When Cs2HgTe2 (I4/mmm) is calculated with HSE, the onset of strong absorption (10 per μm) is 3.622 eV, the reflectance at 589 nm is 11.82 %, the refractive index at 589 nm is 2.048, the extinction coefficient at 589 nm is 0.000, the refractive index at 193 nm is 1.718 and the extinction coefficient at 193 nm is 1.046.

When tetragonal InSb₂O₄Br (P4/mmm) is calculated with TASK, the onset of strong absorption (10 per μm) is 3.929 eV, the reflectance at 589 nm is 15.70 %, the refractive index at 589 nm is 2.312, the extinction coefficient at 589 nm is 0.000, the refractive index at 193 nm is 3.208 and the extinction coefficient at 193 nm is 1.657.

When Rb2NaInCl6 (Fm-3m) is calculated with HSEsol, the onset of strong absorption (10 per μm) is 5.656 eV, the reflectance at 589 nm is 6.494 %, the refractive index at 589 nm is 1.684, the extinction coefficient at 589 nm is 0.000, the refractive index at 193 nm is 1.765 and the extinction coefficient at 193 nm is 0.073.

When cubic Li₂TiTeO₆ (Fm-3m) is calculated with mBEEF, the onset of strong absorption (10 per μm) is 3.655 eV, the reflectance at 589 nm is 14.23 %, the refractive index at 589 nm is 2.212, the extinction coefficient at 589 nm is 0.000, the refractive index at 193 nm is 1.669 and the extinction coefficient at 193 nm is 0.773.

When KPS2 (P-3m1) is calculated with revPBE0, the onset of strong absorption (10 per μm) is 2.700 eV, the reflectance at 589 nm is 31.55 %, the refractive index at 589 nm is 3.563, the extinction coefficient at 589 nm is 0.000, the refractive index at 193 nm is 1.511 and the extinction coefficient at 193 nm is 2.840.